Al2Zr2TeSe (P4mm) (+2% biaxial strain in the (110) plane, other dimensions held) was studied in r2SCAN, where its mean density of states in a window of roughly ±0.2 eV centred on EF equals 0.658 states/eV per atom, its strain energy equals 9.909 meV atom⁻¹ and its avg. in-plane stress (+ = tension) equals 3.344 GPa.
Within LDA, IrPt8 (I4/mmm, No. 139) is found to have a mean density of states in a window of roughly ±0.2 eV centred on EF of 1.780 states/eV per atom.
V3GaC (Cmcm, No. 63) (at 6 GPa) was studied in PBEsol, where its mean density of states in a window of roughly ±0.2 eV centred on EF equals 0.596 states/eV per atom.
HfZrI4Cl2 (C2) was studied in r2SCAN (remark: doubtful), where its mean density of states in a window of roughly ±0.2 eV centred on EF equals 0.307 states/eV per atom.
TaCoPtAl5 (Pmm2) was studied in AM05, where its mean density of states in a window of roughly ±0.2 eV centred on EF equals 0.420 states/eV per atom.
Au7Al (P-1, No. 2) was studied in MS-B86bl, where its mean density of states in a window of roughly ±0.2 eV centred on EF equals 0.277 states/eV per atom.
Sn2Si2CGe3 (Cmm2, No. 35) (+3% shear strain between [001] and [010]) was studied in vdW-DF-C09, where its mean density of states in a window of roughly ±0.2 eV centred on EF equals 0.150 states/eV per atom.
V2B (I4/mcm, No. 140) was studied in WC, where its mean density of states in a window of roughly ±0.2 eV centred on EF equals 0.624 states/eV per atom.
Within OFR2, Pt5Ag4 (I4/mmm, No. 139) is found to have a mean density of states in a window of roughly ±0.2 eV centred on EF of 0.609 states/eV per atom.
Within r2SCAN, Ti4RuCo4Ni (P4/mmm, No. 123) (-1.5% biaxial strain in the (001) plane) is found to have a mean density of states in a window of roughly ±0.2 eV centred on EF of 0.916 states/eV per atom, a strain energy of 8.314 meV atom⁻¹ and an avg. in-plane stress (+ = tension) of -6.413 GPa.
Within HSEsol, Yb2PdAuSb2 (P-4m2, No. 115) is found to have a mean density of states in a window of roughly ±0.2 eV centred on EF of 0.417 states/eV per atom.
Within HSE06, FeB-type TiSi (+1.5% shear strain between [010] and [001]) is found to have a mean density of states in a window of roughly ±0.2 eV centred on EF of 0.197 states/eV per atom, a strain energy of 1.072 meV atom⁻¹ and a shear stress τ of 1.567 GPa.
Sc4Pd3In (R-3m, No. 166) was studied in PBEsol, where its mean density of states in a window of roughly ±0.2 eV centred on EF equals 0.653 states/eV per atom, its G_VRH equals 36.77 GPa, its Young's modulus (Voigt–Reuss–Hill average) equals 99.23 GPa, its elastic stiffness c11 equals 163.3 GPa, its elastic stiffness c12 equals 91.79 GPa and its elastic stiffness c13 equals 75.06 GPa.
TiMoAuAl5 (Pmm2, No. 25) was studied in HSE06, where its mean density of states in a window of roughly ±0.2 eV centred on EF equals 0.333 states/eV per atom, its G_VRH equals 81.07 GPa, its Young's modulus (Voigt–Reuss–Hill average) equals 203.5 GPa, its Poisson's ratio (Hill) equals 0.255, its aggregate compressional wave velocity VP equals 6.201 km s⁻¹ and its S-wave velocity of the polycrystalline material equals 3.556 km s⁻¹.
Within r2SCAN+SOC, ScNbInC (P-3m1) is found to have a mean density of states in a window of roughly ±0.2 eV centred on EF of 0.387 states/eV per atom.
Within r2SCAN, SrSnS3 (Pm-3m, No. 221) is found to have a mean density of states in a window of roughly ±0.2 eV centred on EF of 0.395 states/eV per atom, a G_VRH of 32.48 GPa, a Young's modulus (Voigt–Reuss–Hill average) of 83.08 GPa, an elastic stiffness c11 of 124.1 GPa, an elastic stiffness c12 of 31.94 GPa and an elastic stiffness c44 of 25.62 GPa.
Ba4Pt2AuZn (P-6m2) (+2.4% biaxial strain in the (11-20) plane, other dimensions held) was studied in r2SCAN, where its mean density of states in a window of roughly ±0.2 eV centred on EF equals 0.678 states/eV per atom, its strain energy equals 5.190 meV atom⁻¹ and its avg. in-plane stress (+ = tension) equals 0.864 GPa.
Within r2SCAN, Hf3VMoC5 (Cm, No. 8) is found to have a mean density of states in a window of roughly ±0.2 eV centred on EF of 0.301 states/eV per atom.
VRh3 (Pm-3m, No. 221) (+0.8% biaxial strain in the (111) plane) was studied in M06-SX, where its mean density of states in a window of roughly ±0.2 eV centred on EF equals 0.309 states/eV per atom and its Fermi velocity averaged over the Fermi surface equals 8.886 10⁵ m/s.
Within BEEF-vdW, 1T''-VTe2 (C2/m) (-1% biaxial strain in the (010) plane) is found to have a mean density of states in a window of roughly ±0.2 eV centred on EF of 0.597 states/eV per atom, a strain energy of 1.227 meV atom⁻¹ and an avg. in-plane stress (+ = tension) of -0.740 GPa.
Within HSE06, La3In4Ge2 (C2/m, No. 12) (-1.5% biaxial strain in the (001) plane) is found to have a mean density of states in a window of roughly ±0.2 eV centred on EF of 0.295 states/eV per atom, a strain energy of 6.602 meV atom⁻¹ and an avg. in-plane stress (+ = tension) of -2.659 GPa.
PdIn5 (P4/mmm, No. 123) (+0.75% uniaxial strain along [110]) was studied in LDA, where its mean density of states in a window of roughly ±0.2 eV centred on EF equals 0.365 states/eV per atom, its strain energy equals 0.205 meV atom⁻¹ and its uniaxial stress σ (positive in tension) equals 0.341 GPa.
Within TM, Pb3SiSe (Imma, No. 74) is found to have a mean density of states in a window of roughly ±0.2 eV centred on EF of 0.363 states/eV per atom.
Within HSE06, RbGeTe2 (I4/mcm) is found to have a mean density of states in a window of roughly ±0.2 eV centred on EF of 0.240 states/eV per atom.